{"compound": "cadmium(II) iodide", "space_group": "R-3m", "method": "r²SCAN+rVV10", "electron effective mass [m_e]": 0.60}